cubic RuPtBe₂ in Fm3̄m by PBEsol → ratio of the largest to the smallest principal resistivity 1.00, electron-phonon resistivity at 300 K along the direction of highest conductivity 8.38 uOhm cm, electrical resistivity of a square nanowire 8 nm wide at 300 K 14.3 uOhm cm